Calculated properties

According to rev-vdW-DF2, Mo_6 on Si(111):CH3, one CH3 per outermost Si atom (best structure from the search, no reaction with the substrate) (remark: the same calculation in r2SCAN+rVV10 missed its lab check; an atom lies within the surface; includes the cost of raising sunken adatoms to the surface; rests on an intact structure that is metastable against reacting with the surface) has a cluster binding energy per atom vs. separated adatoms on the surface (positive = bound) of 1.23 eV and an energy to remove one atom from the cluster as an isolated adatom of 2.83 eV. At the r2SCAN+rVV10 level, 6-atom Co cluster on the TiN(111) surface terminated with a monolayer of NH substituting for the next N layer (best structure from the search, no reaction with the substrate) (remark: this method missed its lab check; rests on an intact structure that is metastable against reacting with the surface; an idealized termination) shows a cluster binding energy per atom vs. separated adatoms on the surface (positive = bound) of -0.04 eV, an energy to remove one atom from the cluster as an isolated adatom of -0.21 eV, a binding energy per atom relative to free atoms (positive = bound) of 2.99 eV, an E_frag (4 + 2 atoms, fragments adsorbed) of -1.15 eV and an E_frag (3 + 3 atoms, fragments adsorbed) of -2.26 eV.